Within HISS, La5PSe4 (110) (I4/mmm) (d_slab = 9.0 Å) (remark: doubtful: it includes the strain energy of another functional's geometry) is found to have a surface energy of 0.55 J/m2.
FePt3Ga (C2/c) was studied in DFT (r2SCAN), where its energy of formation equals -0.44 eV/atom.
Within DFT-PBEsol, Vac_Ba⁰ in BaTiV2O8 (C2/m) (supercell size: 48 atoms, reference: pure elements) (remark: doubtful: the cell isn't fully relaxed) is found to have a defect formation energy of 10.78 eV.
Within LAK, Ta6FeAl2 (P-62m) is found to have a density of states within about 0.4 eV of the Fermi level of 0.565 states/eV per atom.
The (010) surface of Sc3Mn2PdGe3 (Amm2) (22.5 Å film) was studied in hybrid DFT (HSE06) (remark: not the ground state), where its theoretical band gap equals 0.00 eV.
Within DFT (LDA), Cu3Au-type Ni3Sn is found to have a density of states within about 0.4 eV of the Fermi level of 0.800 states/eV per atom.
YZrAs (100) (P4/nmm) (d_slab = 8.1 Å) was studied in AM05 (remark: doubtful: it includes the strain energy of another functional's geometry), where its surface energy equals 1.61 J/m2.
A (100) slab of CaMgGa2Al (~11 Å thick, outermost Al replaced by Sn) was studied in hybrid DFT (HSE06), where its density of states within about 0.2 eV of the Fermi level equals 0.332 states/eV per atom.
Se_Br (5-fold site) in K2NiBr5 (P4/mmm) (substituted fraction x = 1/20) was studied in DFT-PBEsol (remark: doubtful), where its net spin moment of the cell equals 0.649 μB.
W2ReMoSn2 (Cmcm) was studied in DFT (LDA), where its density of states within about 0.4 eV of the Fermi level equals 0.450 states/eV per atom.
A neutral Hf vacancy in Ba3YHf2O9 (P-3m1) (30-atom cell) was studied in hybrid DFT (HSE06), where its density of states within about 0.4 eV of the Fermi level equals 0.749 states/eV per atom.
Within DFT-PBEsol, a (110) film of Ca4Al2N (about 8 Å thick (on the ordered crystal's own axes)) is found to have a lattice constant a of 6.775 Å, a lattice constant b of 28.39 Å, a mean distance to the nearest neighbour of 2.411 Å and a height between the outermost atoms of 7.489 Å.
Within DFT-PBEsol, KInH (R-3m) is found to have a volume of 25.7 Å³/atom.
Within DFT-PBEsol, CaHSBr (11-20) (P63mc) (d_slab = 4.3 Å) is found to have a surface energy of 0.27 J/m2.
C_N (next to 3 V and 3 Zr) in ZrTiVN3 (P3m1) (C doping level: 8.33%) was studied in DFT (r2SCAN), where its lattice constant a equals 3.072 Å, its lattice constant c equals 7.445 Å, its mean distance from the doped site to its 6 nearest neighbours equals 2.121 Å and its change in volume per atom equals 0.631 %.
The (11-20) surface of KVSe2 (P63/mmc) (5.2 Å film) was studied in hybrid DFT (HSE06) (remark: doubtful: the cells may differ in a second way, such as a distortion that only some of them made, so their differences needn't come from the stated change), where its theoretical band gap equals 1.31 eV.
P_Se (next to 1 Pt and 2 Sn) in Sn2PtSe6 (C2/m) (substituted fraction x = 1/18) was studied in r²SCAN+rVV10, where its lattice constant a equals 13.27 Å, its lattice constant b equals 3.816 Å, its lattice constant c equals 8.647 Å, its mean distance from the doped site to its 3 nearest neighbours equals 2.513 Å and its change in volume per atom equals -3.323 %.
A neutral As interstitial in Ca3AsP2 (P-62m) (36-atom cell, from the pure elements) was studied in r²SCAN+rVV10 (remark: doubtful: it includes the strain energy of another functional's geometry), where its defect formation energy equals 1.29 eV.
Within hybrid DFT (HSE06), V_Pt⁰ in Pt2Pd (I4/mmm) (27-atom supercell, Pd-rich conditions) (remark: doubtful: it includes the strain energy of another functional's geometry) is found to have a defect formation energy of 1.03 eV.
Pt_Cu⁰ in NbPt5Cu2 (C2/m) (supercell size: 32 atoms, reference: pure elements) was studied in MACE-MPA-0 (machine-learned potential), where its defect formation energy equals 0.39 eV.
Within MS0, ZrTi2WN2 (010) (Amm2) (d_slab = 10.4 Å) is found to have a work function of 3.48 eV.
The (10-10) surface of BaPt2CuGa4 (R-3m) (4.9 Å film) was studied in DFT (r2SCAN), where its mean distance to the nearest neighbour equals 2.565 Å, its distance between the film's outermost nuclei equals 5.119 Å and its shortest distance between two atoms equals 2.389 Å.
Within optB88-vdW, an ultrathin sheet of NaTaOCl4 (C2/m) (1-layer) is found to have an energy of formation of -2.07 eV/atom.
YbAl2Si2 (11-20) (P-3m1) (d_slab = 12.4 Å) was studied in hybrid DFT (HSE06) (remark: doubtful), where its density of states within about 0.2 eV of the Fermi level equals 0.046 states/eV per atom.
Within PET-OMAD-S (machine-learned potential), Cu4SiGe (Imma) is found to have an energy of formation of -0.01 eV/atom.
A (10-10) film of SnAs (about 10 Å thick, with P for the outermost As) was studied in hybrid DFT (HSE06), where its theoretical band gap equals 0.00 eV.
A neutral Ir-on-Ta antisite in TaIrRh (P63/mmc) (36-atom cell) was studied in hybrid DFT (HSE06), where its density of states within about 0.4 eV of the Fermi level equals 0.571 states/eV per atom.
chalcopyrite CdSiSb2 was studied in PET-OMat-S+D3(BJ) (machine-learned potential), where its energy of formation equals 0.15 eV/atom.
LaSc3N2O3 (Cm) was studied in hybrid DFT (HSE06), where its volume equals 14.1 Å³/atom.
Within HSE03, an ultrathin sheet of HfZr2STe5 (Cm) (1-layer) is found to have a density of states within about 0.2 eV of the Fermi level of 0.175 states/eV per atom.
Within DFT (r2SCAN), Hf3Si (111) (Pm-3m) (d_slab = 4.9 Å) is found to have a theoretical band gap of 0.00 eV.
Ir_Fe in L12 FePd3 (Pm-3m) (substituted fraction x = 1/8) was studied in r²SCAN+rVV10 (remark: doubtful: it includes the strain energy of another functional's geometry), where its substitution energy equals 1.36 eV.